Simulation summary

compound; symmetry; system; method; remark; substitution energy E_sub [eV]
CdHg2S2Se; C2; Cl substituting for Se, 1 in 4; DFT-LDA; doubtful: it includes the strain energy of another functional's geometry; -0.65
Ta4N5; I4/m; Fe_Ta, 1 out of 16; r2SCAN meta-GGA; -; 2.32
CaMgSn; P4/nmm; As substituting for Sn, 1 in 8; vdW-DF2; doubtful: it includes the strain energy of another functional's geometry; -0.52
Zn2Co3Ge2; R-3m; Pd_Co (11-fold site), 1 out of 12; HSE06 hybrid DFT; -; -1.32